compound & system & functional & remark & binding energy (positive if bound) relative to interstitial H 5.5 Å into the amorphous InGa3Zn2O8 (Fermi level at mid-gap of amorphous InGa3Zn2O8) [eV] \\
\hline
near-interface W_Ga plus H in an a-Al2O3/a-InGa3Zn2O8 stack & 6.3 angstroms inside the InGa3Zn2O8 (amorphous) from interface 1 & HSE06 & one site in one model; includes a wider rearrangement of the stack; binding against interstitial H probably comes from the glass's unlike sites, not an attraction; an unsure charge correction; not checked against measurements & 0.94 \\